| compound | system | method | remark | result |
|---|---|---|---|---|
| NH adsorbate layer on the mixed Mo–Si termination of tetragonal MoSi2(110) | slab cell with a surface area of 1.25 nm² | RPBE//rev-vdW-DF2 | not checked against measurements; the surface itself rearranges; at best metastable in rev-vdW-DF2; may be far too high, as forms that rebuild the surface were set aside | E_form per adsorbate (mean, 13.6 nm⁻², reference states NH3(g), H2(g)) 0.59 eV; E_form per adsorbate (mean, 15.2 nm⁻², reference states NH3(g), H2(g)) 0.86 eV |
| amorphous multicomponent oxide with In, Ga and Zn cations in a mole ratio of 1:3:2 | Zn atom (with a share of the trapped electrons; neighbours O at 1.88, 2.01 and 2.14 Å; nearest metal Ga at 2.44 Å; 1.4 Å from the defect) at an O vacancy (charge 0; the missing O was bonded to 1 Ga and 3 Zn; nearest metals Zn at 1.4 Å, Ga at 1.6 Å, Zn at 2.0 Å, Zn at 2.0 Å and Ga at 3.1 Å) | r2SCAN | such values missed their lab check; a learned potential made the glass | ⁶⁷Zn NMR quadrupolar coupling parameter C_Q 25.0 MHz; quadrupolar asymmetry 0.77 |
| peroxide defect formed by hole self-trapping (charge state +2) in amorphous In-Ga-Zn-O (In:Ga:Zn = 3:1:1) | located within a few Å of an O atom contributing to the VBM, whose bonds were originally 1.83 Å to Ga, 2.03 Å to Zn and 2.10 Å to In | HISS | a learned potential made the glass; not checked against measurements, and a related check on crystals missed; one site in one model | (2+/0) defect level below the bottom of the conduction band 1.97 eV; (2+/0) defect level above the top of the valence band 1.15 eV |
| CH3CHCH2* dissociation to CH3CCH2* + H* at the (110) surface of molybdenum | - | rev-vdW-DF2 | not checked against measurements | ΔEr (each adsorbed species calculated separately) -0.52 eV |